First-principles data

## Cs1 Mg1 Pb1 Rb1 in P21/m, monoclinic
r²SCAN results
quadrupole coupling size (Rb): 6.88 MHz
highest NQR line (Rb): 3.69 MHz
field gradient Vzz (Mg): -3.70 ×10²¹ V/m²
field gradient's asymmetry (Mg): 0.14
quadrupole coupling size (Mg): 17.8 MHz
highest NQR line (Mg): 5.32 MHz

## Rb3Hg2F9 in P-3m1
r2SCAN shifted to the HSE06 gap results
refractive index at long wavelengths: 3.79
electronic permittivity: 14.4
refractive index at 589 nm: 0.44
birefringence at long wavelengths: 1.197
birefringence at 589 nm: 0.313
onset of direct absorption at 1 per μm: 0.47 eV

## Pt1 Rh2 Sc5 in I4/mcm, tetragonal
r²SCAN results
unscreened plasma energy of free electrons: 2.26 eV
least unscreened plasma energy over polarisations: 1.79 eV
lowest plasmon: 10.99 eV
plasmonic quality −ε1/ε2 at 633 nm: 0.05
sunlight absorbed by an opaque piece: 43 %
daylight through a 10 nm film: 26 %

## In2 Mn1 S3 Se1 in P1, triclinic
r2SCAN+rVV10 results
distance to the next valence band of its spin: 0.10 eV

## monoclinic LiYO2
r²SCAN results
electron mass (at 8° from [10−1]): 0.41 m_e
electron mass (along b): 0.56 m_e
electron mass (at 9° from [101]): 0.58 m_e

## As1 Ca2 In1 Sb1 in P21/m, monoclinic
r2SCAN+rVV10 results
electrons per atom (filled shells, In 5s): 1.2
band centre from the Fermi level (filled shells, In 5s): -5.96 eV
electrons per atom (filled shells, In 5p): 2.1
electrons per atom (filled shells, Sb 5s): 1.8
band centre from the Fermi level (filled shells, Sb 5s): -9.23 eV
electrons per atom (filled shells, Sb 5p): 4.0

## Co3 Pt1 Zr2 in R-3m, rhombohedral
r²SCAN results
mean Bader charge (Zr): 1.50 e
mean Bader charge (Co): -0.42 e
mean Bader charge (Pt): -1.75 e

## Ba1 Ca2 O7 Zr2 in Imm2, orthorhombic
r²SCAN results
quadrupole coupling size (Ca): 3.10 MHz
highest NQR line (Ca): 0.662 MHz
field gradient Vzz (Zr): -9.23 ×10²¹ V/m²
field gradient's asymmetry (Zr): 0.35
quadrupole coupling size (Zr): 39.3 MHz
highest NQR line (Zr): 11.5 MHz

## Cd1 I2 O2 Pb2 in C2/m, monoclinic
r2SCAN+rVV10 shifted to the HSE06 gap results
refractive index at long wavelengths: 2.40
electronic permittivity: 5.74
refractive index at 589 nm: 2.53
birefringence at long wavelengths: 0.137
birefringence at 589 nm: 0.175
Abbe number: 13

## Cu1 Mg1 Ni1 Zr1 in F-43m, cubic
r²SCAN results
states at the Fermi level: 0.77 per eV per atom

## As4 Mn1 Ni3 Y2 in P-4m2, tetragonal
r²SCAN results
nearest neighbours (Ni–As): 2.33 Å
nearest neighbours (Mn–As): 2.48 Å
nearest neighbours (Y–As): 3.11 Å

## C12OBr10 in P-1
HSE06 results
theoretical band gap: 3.44 eV